First-principles data

r2SCAN+SOC predicts that a neutral tin monovacancy in Ba4 O12 Pb1 Sn3 [Im-3m, cubic] (40-atom supercell, referenced to the pure elements) (remark: doubtful: it includes the strain energy of another functional's geometry) has a formation energy of 11.83 eV.

HSE gives silver substituting for magnesium in magnesium dicarbide (MgC<sub>2</sub>) [P4<sub>2</sub>/mnm, tetragonal] (on 1 of 16 sublattice sites) (remark: doubtful: it includes the strain energy of another functional's geometry) a substitutional energy of 3.86 eV.